## TiSi2 (space group Cmcm, no. 63), solute Ca atoms, chemical potentials bounded by the elemental phases or spontaneous vacancy formation, competing compounds not considered
RPBE on r2SCAN geometries results
remark: the same calculation in r2SCAN missed its lab check
equilibrium activation energy of diffusion by Si vacancies, from its most stable site (Ti-rich): 0.39 eV
equilibrium activation energy of diffusion by Si vacancies, from its most stable site (Si-rich): 2.89 eV

## RuSi (space group Pm-3m, no. 221), solute Cu atoms, chemical potentials bounded by the elemental phases or spontaneous vacancy formation, competing compounds not considered
RPBE on r2SCAN geometries results
remark: the same calculation in r2SCAN missed its lab check; may not be converged with the cell's size; this route is in doubt
equilibrium activation energy of diffusion by Si vacancies, from its most stable site (Ru-rich): 2.21 eV
equilibrium activation energy of diffusion by Si vacancies, from its most stable site (Si-rich): 2.68 eV

## TaSi2 (space group P6222, no. 180), solute Sn atoms, chemical potentials bounded by the elemental phases or spontaneous vacancy formation, competing compounds not considered
r²SCAN results
remark: this method missed its lab check
equilibrium activation energy of diffusion by Si vacancies, from its most stable site (Ta-rich): 1.92 eV
equilibrium activation energy of diffusion by Si vacancies, from its most stable site (Si-rich): 2.61 eV

## NbSi2 (space group P6222, no. 180), solute Mg atoms, chemical potentials bounded by the elemental phases or spontaneous vacancy formation, competing compounds not considered
optB86b-vdW on r2SCAN geometries results
remark: the same calculation in r2SCAN missed its lab check
equilibrium activation energy of diffusion by Si vacancies, from its most stable site (Nb-rich): 2.37 eV
equilibrium activation energy of diffusion by Si vacancies, from its most stable site (Si-rich): 3.38 eV

## RhSi (space group Pnma, no. 62), solute La atoms, chemical potentials bounded by the elemental phases or spontaneous vacancy formation, competing compounds not considered
RPBE on r2SCAN geometries results
remark: the same calculation in r2SCAN missed its lab check; may not be converged with the cell's size; this route is in doubt
equilibrium activation energy of diffusion by Si vacancies, from its most stable site (Rh-rich): 1.33 eV
equilibrium activation energy of diffusion by Si vacancies, from its most stable site (Si-rich): 4.10 eV